We ran RPBE on rescaled PBEsol geometries on cleavage through a sheet of Nb on Co sites in the (0001) plane of cobalt metal (Co) in #194 (Nb areal density 4.78 nm⁻², i.e. 1 per 4 in-plane primitive cells, uncharged cell, interlayer spacing 1.98 Å at the cut) (remark: the same calculation in PBEsol missed its lab check) and found that its change in the relaxed work of separation per Nb atom (its segregation energy from the crystal to the new surface, negative if it embrittles) is -0.08 eV and its relative change in the relaxed work of separation (from the pure crystal's) is -1.6 %. When cleavage through a sheet of Nb on Al sites in the (111) plane of aluminium (Al) in #225 (Nb areal density 3.63 nm⁻², i.e. 1 per 4 in-plane primitive cells, uncharged cell, interlayer spacing 2.30 Å at the cut) is calculated with RPBE on rescaled r2SCAN geometries (remark: the same calculation in r2SCAN missed its lab check), the change in the relaxed work of separation per Nb atom (its segregation energy from the crystal to the new surface, negative if it embrittles) is 0.37 eV and the relative change in the relaxed work of separation (from the pure crystal's) is 13.6 %.